C7H14CdN2O11P2 [P-1] | r2SCAN+rVV10 | distance to the next valence band 0.08 eV
PN2H [P2/c] | r²SCAN | distance to the next valence band 0.28 eV
YAgCsCl5 [No. 15] | r2SCAN+rVV10 | distance to the next valence band 0.10 eV
Cu2CsH3 [No. 63] | r²SCAN | distance to the next valence band 0.00 eV
pyrochlore Pt2Tl2O7 | r²SCAN | distance to the next valence band 0.00 eV
LuNbN2 [P63/mmc] | r²SCAN | distance to the next valence band 0.48 eV
MoW3Te4Se4 [No. 156] | r2SCAN+rVV10 | distance to the next valence band 0.15 eV
CH2N6O2 [No. 2] | r2SCAN+rVV10 | distance to the next valence band 0.00 eV
cadmium fluorosulfate [No. 147] | r2SCAN+rVV10 | distance to the next valence band 0.03 eV
Pr5O10Te2Br3 [No. 12] | r²SCAN | distance to the next valence band 0.00 eV
Ag5TlF6 [No. 12] | r²SCAN | distance to the next valence band 0.00 eV
dilithium naphthalenedicarboxylate [No. 14] | r2SCAN+rVV10 | distance to the next valence band 0.00 eV
GaPr2SbO7 [No. 74] | r²SCAN | distance to the next valence band 0.17 eV
WLaO4Cl [No. 62] | r²SCAN | distance to the next valence band 0.00 eV
C14H18N2OS [P-1] | r2SCAN+rVV10 | distance to the next valence band 0.01 eV
Sr2IBrF2 [No. 99] | r2SCAN+rVV10 | distance to the next valence band 0.00 eV